Computed values

## Ba3Sc4O9 in R-3
PBEsol results
V/N: 14 Å3/atom

## Ga2GeRh2 in P-3m1, trigonal
vdW-DF3-opt2 results
V/N: 16 Å3/atom

## WC-type HfS
r²SCAN results
V/N: 17 Å3/atom

## zinc-blende SiGe in F-43m, at 1.5 GPa
r²SCAN results
G_Hill: 65.36 GPa
VRH-averaged elastic modulus E: 158.4 GPa
elastic tensor component C11: 156.4 GPa
elastic tensor component C12: 59.16 GPa
elastic tensor component C44: 79.69 GPa